Simulation summary

Calculations on rock salt AlN with C on 2.08% of the anion sites and O on 2.08% of the anion sites (variable-cell relaxation to zero stress, Al$_{48}$CN$_{46}$O supercell) with DFT-LDA (remark: the same calculation in r2SCAN+rVV10 missed its lab check) yield an energy above the wurtzite phase of 189.7 meV per formula unit.

Calculations on rock salt AlN with Ca on 16.7% of the cation sites and Ge on 16.7% of the cation sites (stress-free, one quasi-random Al32Ca8Ge8N48 cell) with r2SCAN meta-GGA (remark: the same calculation in r2SCAN+rVV10 missed its lab check) yield an energy above the wurtzite phase of 467.3 meV per formula unit.

With DFT (PBEsol), we obtain for magnesium-doped BeO, hexagonal BN-like polymorph with planarity enforced, 41.7% cation-site doping (stress-free, Be$_{28}$Mg$_{20}$O$_{48}$ SQS supercell, one configuration) (remark: not checked against measurements) an energy above the wurtzite phase of 159.9 meV per formula unit.

With DFT-LDA, we obtain for rock-salt Al$_{0.67}$Sc$_{0.33}$N co-doped with 8.33 at.% Zn and 8.33 at.% Si (cation basis) (stress-free, Al$_{24}$Sc$_{16}$Si$_4$Zn$_4$N$_{48}$ SQS supercell, one configuration) (remark: the same calculation in r2SCAN+rVV10 missed its lab check) an energy above the wurtzite phase of 87.2 meV per formula unit.

With r2SCAN meta-GGA, we obtain for zinc blende AlN co-doped with 16.7% Ca and 16.7% Sn on the cation sites (stress-free, Al$_{32}$Ca$_8$Sn$_8$N$_{48}$ SQS supercell, one configuration) (remark: not checked against measurements) an energy above the wurtzite phase of 37.8 meV per formula unit.

Calculations on zinc blende GaN co-doped with 8.33% Sr and 8.33% Si on the cation sites (stress-free, Ga$_{40}$Sr$_4$Si$_4$N$_{48}$ SQS supercell, one configuration) with DFT-LDA (remark: not checked against measurements) yield an energy above the wurtzite phase of -6.3 meV per formula unit.

Calculations on zinc-blende-type AlN alloyed with Nd at a cation fraction of 4.17% (stress-free, Al$_{46}$Nd$_2$N$_{48}$ SQS supercell, one configuration) with HSE06 on r²SCAN+rVV10 geometries (remark: not checked against measurements) yield an energy above the wurtzite phase of 58.3 meV per formula unit.

With DFT-LDA, we obtain for layered hexagonal (held flat) ZnO with Si on 4.17% of the cation sites and compensating vacancies on 4.17% of the cation sites (stress-free, one quasi-random Zn44Si2O48 cell) (remark: not checked against measurements) an energy above the wurtzite phase of 104.5 meV per formula unit.